Calculated properties

r2SCAN meta-GGA gives a Zn atom (bonded to 4 O; 3.40 Å from the defect) at an O vacancy holding one H (charge -1; as H on metal; the missing O was bonded to 2 Ga and 1 Zn; nearest metals Ga at 1.2 Å, Ga at 1.7 Å, Zn at 2.7 Å, Ga at 3.5 Å and Zn at 3.6 Å) in amorphous Ga-Zn oxide (Ga:Zn = 1:1) (remark: such values missed their lab check; a learned potential made the glass; metals trap two of the electrons) a ⁶⁷Zn quadrupole coupling constant (C_Q) of 23.6 MHz and a ηQ of 0.50.

r²SCAN with semicore states gives a Zn atom (bonded to 4 O at 1.92 to 2.01 Å) in a-In-Zn-O (cation ratio In:Zn = 1:5) (defect-free, quenched sample 3) (remark: such values missed their lab check; a learned potential made the glass; the sign means little, as η is near 1) a ⁶⁷Zn quadrupole coupling constant (C_Q) of -14.7 MHz.

HSE06 on r²SCAN geometries predicts that a Zn atom (bonded to 4 O; 2.71 Å from the defect) at an O vacancy (charge +2; the missing O was bonded to 1 In and 3 Zn; nearest metals Zn at 2.3 Å, In at 2.3 Å, Zn at 2.6 Å, Zn at 2.7 Å and Zn at 2.7 Å) in a-In-Zn-O (cation ratio In:Zn = 1:3) (remark: such values missed their lab check; a learned potential made the glass) has a ⁶⁷Zn quadrupole coupling constant (C_Q) of 21.1 MHz.

HSE06 on r²SCAN geometries predicts that a Zn atom (bonded to 5 O; to 6 O without the defect; 2.43 Å from the defect) at an O vacancy (charge +2; the missing O was bonded to 2 Ga and 1 Zn; nearest metals Zn at 2.4 Å, Ga at 2.5 Å, Ga at 2.8 Å, Ga at 2.9 Å and Zn at 3.3 Å) in a-Ga-Zn-O (cation ratio Ga:Zn = 2:1) (remark: such values missed their lab check; a learned potential made the glass) has a ⁶⁷Zn quadrupole coupling constant (C_Q) of 27.0 MHz.

r2SCAN meta-GGA predicts that a Zn atom (neighbours O at 1.91, 1.93 and 2.05 Å; H at 1.70 Å; nearest metal Zn at 2.52 Å; 1.7 Å from the defect) at an O vacancy holding one H (charge +1; as H on metal; the missing O was bonded to 1 In and 3 Zn; nearest metals Zn at 1.9 Å, Zn at 2.3 Å, Zn at 2.5 Å, In at 2.8 Å and Zn at 3.8 Å) in amorphous indium gallium zinc oxide with an atomic ratio of In:Ga:Zn = 2:1:2 (remark: such values missed their lab check; a learned potential made the glass; the sign means little, as η is near 1) has a ⁶⁷Zn quadrupole coupling constant (C_Q) of 19.9 MHz and a ηQ of 0.98.

r2SCAN meta-GGA predicts that a Zn atom (bonded to 5 O; 3.61 Å from the defect) at interstitial H (charge +1; as a hydroxyl; nearest metals Zn at 2.4 Å, Zn at 2.4 Å, In at 2.5 Å, In at 2.6 Å and In at 2.7 Å) in amorphous indium gallium zinc oxide with an atomic ratio of In:Ga:Zn = 2:1:3 (remark: such values missed their lab check; a learned potential made the glass) has a ⁶⁷Zn quadrupole coupling constant (C_Q) of -9.5 MHz and a ηQ of 0.69.

r2SCAN meta-GGA gives a Zn atom (bonded to 4 O; 3.50 Å from the defect) at an O vacancy (charge +2; the missing O was bonded to 1 Ga and 3 Zn; nearest metals Zn at 2.1 Å, Ga at 2.3 Å, Zn at 2.5 Å, Zn at 2.7 Å and Zn at 2.9 Å) in amorphous Ga-Zn oxide (Ga:Zn = 1:2) (remark: such values missed their lab check; a learned potential made the glass; includes a lasting rearrangement of the glass) a ⁶⁷Zn quadrupole coupling constant (C_Q) of 16.6 MHz and a ηQ of 0.83.

r²SCAN with semicore states gives a Zn atom (bonded to 4 O at 1.89 to 2.20 Å) in a-Ga-Zn-O (cation ratio Ga:Zn = 1:5) (defect-free, quenched sample 3) (remark: such values missed their lab check; a learned potential made the glass; the sign means little, as η is near 1) a ⁶⁷Zn quadrupole coupling constant (C_Q) of 28.4 MHz.

LAK on r²SCAN geometries gives a Zn atom (bonded to 4 O at 1.99 to 2.14 Å) in amorphous indium gallium zinc oxide with an atomic ratio of In:Ga:Zn = 1:2:1 (defect-free, quenched sample 5) (remark: such values missed their lab check; a learned potential made the glass) a ⁶⁷Zn quadrupole coupling constant (C_Q) of -24.5 MHz.

LAK on r²SCAN geometries predicts that a Zn atom (bonded to 5 O at 1.97 to 2.46 Å) in a-In-Zn-O (cation ratio In:Zn = 2:1) (defect-free, quenched sample 8) (remark: such values missed their lab check; a learned potential made the glass) has a ⁶⁷Zn quadrupole coupling constant (C_Q) of -11.1 MHz.

r2SCAN meta-GGA predicts that a Zn atom (bonded to 4 O; 3.34 Å from the defect) at an O vacancy (charge +2; the missing O was bonded to 1 Ga and 2 Zn; nearest metals Zn at 2.3 Å, Zn at 2.4 Å, Zn at 2.9 Å, Ga at 3.0 Å and Ga at 3.1 Å) in amorphous indium gallium zinc oxide with an atomic ratio of In:Ga:Zn = 1:3:6 (remark: such values missed their lab check; a learned potential made the glass; includes a lasting rearrangement of the glass; the sign means little, as η is near 1) has a ⁶⁷Zn quadrupole coupling constant (C_Q) of -10.2 MHz and a ηQ of 0.98.

HSE06 on r²SCAN geometries predicts that a Zn atom (bonded to 4 O; 3.97 Å from the defect) at interstitial H (charge -1; as a hydroxyl; nearest metals Zn at 2.3 Å, Zn at 2.4 Å, Zn at 2.5 Å, In at 2.9 Å and Zn at 2.9 Å) in amorphous indium gallium zinc oxide with an atomic ratio of In:Ga:Zn = 5:1:6 (remark: such values missed their lab check; a learned potential made the glass; it may ionize in a larger cell; metals trap two of the electrons, and in HSE06 such forms are almost never as stable as charge +1; includes a lasting rearrangement of the glass) has a ⁶⁷Zn quadrupole coupling constant (C_Q) of 19.5 MHz.

HSE06 on r²SCAN geometries predicts that a Zn atom (bonded to 5 O; 2.45 Å from the defect) at interstitial H (charge +1; as a hydroxyl; nearest metals Zn at 2.5 Å, Zn at 2.6 Å, Zn at 2.6 Å, Zn at 2.7 Å and Zn at 2.9 Å) in a-In-Zn-O (cation ratio In:Zn = 1:2) (remark: such values missed their lab check; a learned potential made the glass) has a ⁶⁷Zn quadrupole coupling constant (C_Q) of -23.8 MHz.

LAK on r²SCAN geometries gives a Zn atom (bonded to 4 O; to 5 O without the defect; 2.74 Å from the defect) at an O vacancy holding one H (charge +1; as H on metal; the missing O was bonded to 2 Ga and 2 Zn; nearest metals Ga at 1.8 Å, Ga at 1.9 Å, Zn at 2.5 Å, Zn at 2.7 Å and Zn at 3.3 Å) in amorphous indium gallium zinc oxide with an atomic ratio of In:Ga:Zn = 1:1:4 (remark: such values missed their lab check; a learned potential made the glass; includes a lasting rearrangement of the glass) a ⁶⁷Zn quadrupole coupling constant (C_Q) of 21.3 MHz.

HSE06 on r²SCAN geometries gives a Zn atom (bonded to 4 O; 2.84 Å from the defect) at interstitial H (charge -1; as H on metal; nearest metals In at 1.7 Å, Ga at 2.6 Å, In at 2.7 Å, Ga at 2.8 Å and Zn at 2.8 Å) in amorphous indium gallium zinc oxide with an atomic ratio of In:Ga:Zn = 1:4:1 (remark: such values missed their lab check; a learned potential made the glass; usually not the lowest form at this charge) a ⁶⁷Zn quadrupole coupling constant (C_Q) of 14.9 MHz.